## monoclinic zirconium(IV) oxide (P2_1/c, No. 14), defect pair of Zr-site Ti and Zr-site La, charge 0, spin 1/2, about C1 symmetry, nucleus: Zr with 7 O at 2.02 to 2.36 Å, 2.18 Å from the atom with the most spin
PBEsol on HSE06 geometries results
remark: a lower, rearranged state exists
⁹¹Zr quadrupole coupling constant CQ: -41.2 MHz
spin-up minus spin-down electron count in the atom's Voronoi cell: -0.012 electrons

## HfZrO4 (hafnium zirconate) (Pc, No. 7), defect pair of an O-site vacancy and Hf-site La, polar orthorhombic phase, Hf and Zr in alternate (001) planes, charge 0, spin 1/2, on the O site with 2 Hf and 1 Zr at a mean 2.11 Å, about C1 symmetry, nucleus: Zr with 6 O at 2.04 to 2.23 Å, with the most spin
DD-PBE0 on HSE06 geometries results
⁹¹Zr quadrupole coupling constant CQ: -50.9 MHz
spin-up minus spin-down electron count in the atom's Voronoi cell: 0.304 electrons